At the DFT-HSE06 level, a silicon–vacancy defect pair (Si(Hf)–V(O)) in HfZrO4 [Pc, no. 7] (polar orthorhombic phase, Hf and Zr in alternate (001) planes, charge +1, spin 1/2, on the O site with 2 Hf and 2 Zr at a mean 2.19 Å, about C1 symmetry, nucleus: Hf with 7 O at 2.07 to 2.26 Å, 3.77 Å from the atom with the most spin) (remark: hardly checked against measurements for such a metal; this charge is never the stable one; the isotropic part lacks core polarization) shows a Hf-177 isotropic HFCC of 12.0 MHz and an axial part (A∥ − A_iso)/2 of the ¹⁷⁷Hf hyperfine tensor of 0.51 MHz.

According to PW6B95-D3(BJ)//ωB97X-D3(BJ), a gas-phase ligand-exchange intermediate (reactants CoCl2 + AlH(CH3)2, products CoHCl + Al(CH3)2Cl) (quartet, with both the old and the new bonds) (remark: not checked against measurements) has a ΔH(298 K) relative to separated reactants of -155.9 kJ mol⁻¹.

According to DFT-r2SCAN, an interfacial N dangling bond backed by three Ga, with H added, in HfO2/GaN(0001) (1.3 Å inside GaN from interface 2, HfO2/GaN on the (000-1) N face) (remark: one site in one model; a lower structure may be missing; not checked against measurements) has a ΔE_rxn for passivation at E_F = (E_C + E_V)/2 of GaN (molecular H2 reservoir, negative = exothermic) of -1.65 eV.

At the DD-PBE0 on HSE06 geometries level, sulfur substituting for oxygen (S(O)) in wurtzite ZnO (charge +1, spin 1/2, about C1 symmetry, nucleus: Zn with 3 O at 1.93 to 1.94 Å and 1 S at 2.28 Å, 2.28 Å from the atom with the most spin, the lower in isotropic coupling's size of 2 such) (remark: this charge is never the stable one; not fully relaxed; probably depends on the cell's size; sensitive to the k-mesh; the isotropic part lacks core polarization) shows an isotropic part of the zinc-67 hyperfine coupling of -23.1 MHz and a ⁶⁷Zn anisotropic hyperfine constant b (A∥ = a + 2b) of 3.83 MHz.

According to RPBE, Sn segregated at the Σ9 (221)[1-10] symmetric tilt grain boundary in fcc Rh (0.87 nm² per solute atom) (remark: only its sign in r2SCAN was checked against measurements) has a Rice-Wang change in work of separation per solute atom, solute left in its as-cleaved position (negative if embrittling) of -0.79 eV.

At the binary-encounter-Bethe (BEB) theory on G0W0 levels//ωB97X-D3(BJ) level, gaseous SnF4(py) (name: tetrafluoro(pyridine)tin) (remark: not checked against measurements) shows a total electron-impact ionization cross section at 100 eV of 19.6 Å², a total electron-impact ionization cross section at 200 eV of 16.7 Å², a total electron-impact ionization cross section at 500 eV of 10.4 Å² and a total electron-impact ionization cross section at 1000 eV of 6.48 Å².

According to r²SCAN+rVV10 with HSE06 band edges, an interstitial lithium atom (Li(i)) in wurtzite CdS [P6_3mc, no. 186] (under the most favourable growth conditions for the dopant, Δμ_Li = -1.48 eV relative to the elemental phase) (remark: a lower state may be missing; not checked against measurements) has a defect formation energy of the +1 charge state for E_F at the valence band edge of -1.19 eV and an E_form (E_F at midgap) of -0.07 eV.

At the HSE06 on r²SCAN geometries level, GaP (F-43m) with Cd on 3.12% of the Ga sites (7.7×10²⁰ cm⁻³) (periodic array of neutral dopants, at the undoped r2SCAN lattice, no spin-orbit coupling) (remark: this method missed its lab check) shows a computed band gap change of the undoped host at the same hole concentration in a jellium background of 0.001 eV, a m*_h,opt of the undoped host at matched carrier density with jellium compensation of 0.449 m_0 and an unscreened plasma energy of the undoped host at the same hole concentration with a jellium background of 1.54 eV.

According to DFT-r2SCAN, O on N's site next to interstitial H in beta-Si3N4 [P63/m] (on the N site with 3 Si neighbours at a mean 1.73 Å, net spin 0 μB at charge +2 and 1 μB at charge +1) (remark: one charge is never the lowest (negative U); the pair isn't bound at some charges; such values missed their lab check) has a Franck–Condon relaxation energy in charge state +2 after a vertical transition from charge state +1 of 2.03 eV, a Huang–Rhys factor on the q = +2 potential energy surface, starting from the q = +1 structure of 35, an effective vibrational quantum ħΩ at charge +2 along the generalized coordinate Q between charge states +2 and +1 of 54 meV, an effective vibrational quantum ħΩ at charge +1 along the generalized coordinate Q between charge states +2 and +1 of 40 meV and a FWHM at 0 K of the luminescence from hole capture by a centre of charge +1 of 0.62 eV.

At the ωB97M-V//ωB97X-D3(BJ) level, the gas-phase dissociative ionization e⁻ + Ge(SMe)4 → Ge(SMe)3 + SMe⁺ (rearranged) + 2 e⁻ (remark: not checked against measurements) shows a thermodynamic threshold (T = 0 K) of 10.96 eV.

According to DD-r²SCAN, F on O's site next to Zr on La's site in hexagonal La2O3 [P-3m1] (in its lowest form at each charge) (remark: not checked against measurements) has an Ω_rel at q = 0 of -1.2 Å³, a strain derivative of the formation energy in charge state 0 under tensile biaxial strain in the (001) plane of -24 meV/%, a strain derivative of the defect formation energy for uniaxial stress along [100] (tensile strain positive), charge state 0, minimum over defect orientations of -54 meV/% and a strain sensitivity of the defect formation energy under [100] uniaxial tensile stress, signed maximum over orientations (q = 0) of 32 meV/%.

At the ωB97M-V//r²SCAN+rVV10 level, B2H6* on bixbyite Y2O3(111) fluorinated with 3.1 bridging F per nm² (coverage 0.52 per nm², reacted: 1 of its B on 1 O and 1 Y, 1 of its B on 1 Y, 2 of its H on 1 Y, rearranged, and in the adsorbate 1 B-H bond opened) (remark: not checked against measurements; other products may be lower) shows an E_ads for reactive adsorption from the gas phase (negative if exothermic) of -1.95 eV.